Computed values

Within HSE06, the Sn-Cu pair (Sn(Hf)–Cuᵢ) in monoclinic HfO₂ in P2₁/c, monoclinic (charge +2, spin 1/2, about C1 symmetry, nucleus: Hf with 7 O at 2.05 to 2.21 Å, 2.96 Å from the atom with the most spin) (remark: hardly checked against measurements for such a metal; the isotropic part lacks core polarization) is found to have a principal ¹⁷⁷Hf hyperfine value (smallest in size) of -3.42 MHz, a principal ¹⁷⁷Hf hyperfine value (middle in size) of -3.74 MHz and a principal ¹⁷⁷Hf hyperfine value (largest in size) of -3.89 MHz.